Task: estimate the r2SCAN+rVV10 result for C10H22MgO2 (space group C2/c).
Answer: hole mass (at 5° from [101]) 8.0 m_e and hole mass (along b) 34 m_e